Calculated properties

amorphous Al<sub>2</sub>O<sub>3</sub> film surface with an areal OH density of 7.2/nm², MoF6 adsorbed on a full inhibitor layer of bis(dimethylamino)dimethylsilane (bound by SiMe2(NMe2)2 + H* → SiC4H12N* + C2H7N; 1.8 per nm²), less one molecule per cell,, surface cell area 1.11 nm² / r2SCAN+rVV10 (remark: one patch of a glass that a learned potential made; the slab has a lower form) / minimum F(molecule)–H(surface) distance: 2.00 Å / minimum Mo(molecule)–O(surface) distance: 2.11 Å / Δz of the precursor's Mo from the undisturbed layer's top heavy atom, positive above it: -1.6 Å / net Bader charge of the adsorbed molecule: -0.36 e